DFT results

formula; space group; case; theory; remark; formation energy per atom [eV per atom]
CaZrP2O8; C2/m; -; SevenNet-0 (machine-learned potential); -; -2.82
tetragonal Sn₂Co₃Sb; #123; -; PET-OMat-S (machine-learned potential); -; 0.20
cubic IrMoTaV; #216; -; PET-OMat-S (machine-learned potential); -; -0.34
tetragonal Au₂ScO₄; #88; -; r²SCAN; -; -1.37
Au2BiScSe4; Amm2; -; vdW-DF-cx; -; -0.39
CaSiCl6; R-3; -; PBEsol; -; -1.56
rhombohedral TlHf₂N; #160; -; PBEsol; -; -1.07
Co5Ni3; Cmmm; -; r²SCAN; -; -0.02
hexagonal Ga₂PdPtZr₂; #187; -; HSE06; doubtful: it includes the strain energy of another functional's geometry; -0.95
hexagonal GaPdZr; #194; -; r²SCAN; -; -0.78
Co3NiAl2; Cm; -; PBEsol; -; -0.24
MgCd2ZnTe4; R3m; R3m order with 10% unlike pairs; LDA; doubtful: it includes the strain energy of another functional's geometry; -0.39